Simulation summary

Calculations on the Ca_Hf–S_O pair in monoclinic HfO₂ (net charge +2, oxygen site of coordination number 3, defect symmetry C1) with RPBE at r2SCAN's lattice yield a mean S–O distance (defect S to 2 O neighbours) of 1.678 Å.
With RPBE at r2SCAN's lattice, we obtain for the S_O–Zn_Ga pair in beta-Ga₂O₃ (net charge +3, Ga and O sites with coordination numbers 6 and 4 respectively, near-Cs geometry of C1 symmetry) a mean S–O distance (defect S to 2 O neighbours) of 1.597 Å.